Calculated properties

When the Ir3P2(110) surface (P-4m2, No. 115) is calculated with r²SCAN, the surface energy is 1.67 J/m².